Compound  Symmetry  Theory  Result
Sc3Pt2In3  P-62m  DFT (r2SCAN)  Sc–Pt nearest-neighbor distance 2.79 Å; Pt–In nearest-neighbor distance 2.93 Å
TaCo2B2  Cmc21  DFT (r2SCAN)  density of states at the Fermi level with spin-orbit coupling 0.67 per eV per atom; cohesive energy including spin-orbit coupling 6.29 eV/atom
NaLi6SbO6  R-3m  r2SCAN+SOC  spin-splitting energy ΔE (VB) 0.00 meV; linear-in-k valence-band spin-splitting parameter 0.00 eV Å; CB spin splitting 0.00 meV; conduction-band spin-splitting coefficient α 0.00 eV Å
Mg6NiPd5  Cmmm  DFT (r2SCAN)  single-crystal elastic constant C44 68.2 GPa; single-crystal elastic constant C55 68.6 GPa; single-crystal elastic constant C66 32.4 GPa
CaCeReH6  F-43m  DFT (r2SCAN)  theoretical minimum direct band gap 0.86 eV; theoretical band gap including spin-orbit coupling 0.76 eV
Y2CoGe2  C2/m  DFT (r2SCAN)  N(EF) 0.54 per eV per atom
RbTl3U2S6  C2/m  r2SCAN+rVV10  CBM effective mass 35.00 m₀
Ca2NiSn8  P4/mmm  DFT (r2SCAN)  Ca 3d PDOS at EF (states/eV/Ca atom) 0.22; Ni 3d PDOS at EF (states/eV/Ni atom) 0.47; Sn 5s PDOS at EF (states/eV/Sn atom) 0.075; Sn 5p PDOS at EF (states/eV/Sn atom) 0.28
IrTe2  C2  r2SCAN+rVV10  N(EF) 0.25 per eV per atom
TiMn4Al  F-43m  DFT (r2SCAN)  bulk modulus B 97 GPa
Cs2PO4  P21/m  r2SCAN+rVV10 shifted to the HSE06 gap  theoretical absorption onset energy minus bandgap 0.07 eV; direct absorption onset at α = 10 μm⁻¹ 1.57 eV; optical absorption coefficient for vertical transitions at a wavelength of 589 nm 0.00 per μm; ideal solar cell efficiency η (thickness L = 0.5 μm, direct absorption) 19.6 %
Ti3VPt12  P4/mmm  r2SCAN+SOC  magnetocrystalline anisotropy constant 0.0099 MJ/m³; MCA energy 0.015 meV per magnetic atom; μ₀M_spin 0.09 T